In the lab, unstrained NiSi (Pnma) shows a band gap of 0 eV (metallic, no gap). According to PBEsol, NiSi [Pmmn] (+2.4% biaxial strain in the (010) plane) has a calculated bandgap energy of 0.00 eV.